Simulation summary

Formula & Symmetry & Case & Functional & Density of states within about 0.2 eV of the Fermi level [states/eV per atom] \\
\hline
Sn3SSe3Te2 & P3m1, no. 156 & on the lattice of Pt3SSe3Te2 & BEEF-vdW & 0.306 \\